InGa$_{3}$PBi$_{3}$ (Amm2) by DFT-r2SCAN (remark: without LO-TO splitting) => highest Γ-point phonon frequency 270 cm-1
HfTiC (Pmn2$_{1}$) by r2SCAN+SOC => ΔE$_{f}$ -0.7 eV per atom
Zr3CN2 (P-3m1) by DFT-PBEsol => ρ$_{0λ}$ within the basal plane 8.664 10⁻¹⁶ Ω m², ρλ product along [001] 8.633 10⁻¹⁶ Ω m², ν$_{H}$ 0.230, isotropic aggregate V$_{P}$ 8.206 km s⁻¹, transverse wave speed c$_{T}$ in a polycrystalline solid 4.860 km s⁻¹, Θ$_{D}$ (elastic) 697.7 K
SrCa2Au3 (P4/mmm) by DFT-PBEsol => ρ(300 K) 13 micro-ohm cm
ZnPb$_{2}$S$_{3}$ (Immm) by DFT-r2SCAN => softest optical mode frequency at q = 0 (negative if unstable) -128.8 cm-1
YSc3S8 (P1) by vdW-DF-C09 (remark: doubtful: it includes the strain energy of another functional's geometry) => ΔE$_{f}$ -2.0 eV per atom
FeC2 (Pmmn) by DFT-PBEsol => total magnetic moment per atom 0.2 Bohr magnetons per atom
In3GaN4 (R-3m) by DFT-HSE06 => ΔE$_{f}$ 0.2 eV per atom
ZnGa$_{2}$Se$_{3}$Te (P1) by DFT (LDA) => conduction-band effective mass 0.12 m_e
Na$_{2}$LiIrBr$_{6}$ (P$\bar{3}$m1) by DFT-HSE06 => calculated minimum vertical band gap 3.196 eV, orientationally averaged effective hole mass (harmonic average) 2.049 m_e
MgZnGe (F-43m) by DFT-PBEsol => C44 31.31 GPa, directionally averaged bare plasma frequency 4.281 eV, ρ × λ (directional average) 23.28 10⁻¹⁶ Ω m², ν$_{H}$ 0.316, isotropic aggregate V$_{P}$ 4.464 km s⁻¹, transverse wave speed c$_{T}$ in a polycrystalline solid 2.314 km s⁻¹
ordered Nb$_{0.5}$Ta$_{1.5}$Si (Fmm2), using the HfTa$_{3}$Si$_{2}$ cell parameters by DFT-r2SCAN => λ 0.437, 300 K electron mean free path 4.253 nm
RuPd$_{5}$ (P$\bar{6}$2m) by DFT-PBEsol => bulk elastic modulus 226 GPa
LiLuSeTe (P3m1) by DFT-PBEsol => static ε$_{r}$ 13
ordered LaSn$_{0.25}$Ge$_{0.75}$ (Cm), biaxial ε$_{∥}$ = -1%, (010) plane by DFT-HSE06 => calculated band-gap energy 0.0 eV
Na3InI5Cl (P1) by DFT-HSE06 => calculated band-gap energy 2.6 eV
AgTeO (P1), biaxial ε$_{∥}$ = -2%, (001) plane by DFT-PBEsol (remark: doubtful) => mean clamped-ion dielectric constant 11.79, directionally averaged long-wavelength refractive index 3.433
YScIn2N4 (C2/m), +2.4% biaxial strain in the (001) plane by DFT-PBEsol => energy relative to the unstrained structure 12.76 meV atom⁻¹, mean in-plane stress (negative in compression) 6.261 GPa
Zr3Te2Se (R32) by DFT-PBEsol => V/N 22 Å³ per atom
Sc6AlN7 (Immm) by HISS => calculated minimum vertical band gap 2.016 eV
Li3CeBi2 (P-3m1) by DFT-PBEsol => calculated band-gap energy 0.0 eV
MgCd$_{3}$Zn$_{3}$Te$_{7}$ (R3m) by PBEsol+D3(BJ) (remark: doubtful: it includes the strain energy of another functional's geometry) => ΔE$_{f}$ -0.2 eV per atom
NaICl$_{2}$ (C2/c), biaxial ε$_{∥}$ = +2%, (001) plane by PBE0 => softest optical mode frequency at q = 0 (negative if unstable) 31.95 cm-1
Ti$_{3}$Pt$_{3}$PbSi$_{2}$ (Imm2) by DFT-PBEsol (remark: doubtful) => conduction-band effective mass 0.68 m_e